{"formula": "Pd in place of one Si atom 0.6 Å below the Co/Si-terminated CoSi(100) surface", "xc": "r²SCAN+rVV10 on rescaled rev-vdW-DF2 geometries", "remark": "the same calculation in rev-vdW-DF2 missed its lab check on pure metals; the slab may have a lower magnetic state", "segregation energy relative to the equivalent site 4.4 Å below the surface (negative if this site is favored) [eV]": -0.56}